According to LDA, a parallel bilayer of GaSe-type AlS on H-MoTe2 midway between AbA BccB and AbA CaaC stacking (site order bottom to top, uppercase = anion, coherently strained layers) (remark: not checked against measurements) has an energy relative to AbA BccB stacking of 20.40 meV per unit cell, an interlayer spacing between the facing atomic planes of 3.381 Å and an electrostatic potential step (vacuum above minus below) of 39.7 mV.